First-principles data

Sc₆Pd₂In [Immm, No. 71]; r2SCAN; density of states at the Fermi energy: 0.77 per eV per atom
ZrNi5P [P4/mmm]; r2SCAN; density of states at the Fermi energy: 0.50 per eV per atom
Zr₅InPb₃ [P6₃/mcm, No. 193]; r2SCAN; density of states at the Fermi energy: 0.58 per eV per atom
NiCu₄Au₃ [I4/mmm, No. 139]; r2SCAN; density of states at the Fermi energy: 0.30 per eV per atom
YCu₅ [F4̄3m, No. 216]; r2SCAN; density of states at the Fermi energy: 0.57 per eV per atom
Ti₂Mn₅AlB₂ [P4/mbm, No. 127]; r2SCAN; density of states at the Fermi energy: 0.52 per eV per atom
Ni3Cu2Al2 [C2/m]; r2SCAN; density of states at the Fermi energy: 0.49 per eV per atom
Sr₂Rh₃AuBi₄ [P4̄m2, No. 115]; r²SCAN+rVV10; density of states at the Fermi energy: 0.59 per eV per atom
Ba14Rh3Ag6 [P3m1]; r2SCAN; density of states at the Fermi energy: 0.65 per eV per atom
CaPd₅Au₂ [I4/mmm, No. 139]; r2SCAN; density of states at the Fermi energy: 0.53 per eV per atom
LaRhIrGa₂ [P4/nmm, No. 129]; r2SCAN; density of states at the Fermi energy: 0.44 per eV per atom
HfCrAl [Amm2, No. 38]; r2SCAN; density of states at the Fermi energy: 0.66 per eV per atom
HoPdIn [P6̄2m, No. 189]; r2SCAN; density of states at the Fermi energy: 0.75 per eV per atom
Ba₃SrNi [Cc, No. 9]; r²SCAN+rVV10; density of states at the Fermi energy: 0.66 per eV per atom
Sr₄SnRuO₈ [P4/mmm, No. 123]; r2SCAN; density of states at the Fermi energy: 0.18 per eV per atom
Ba₂Pt [R3̄m, No. 166]; r²SCAN+rVV10; density of states at the Fermi energy: 0.44 per eV per atom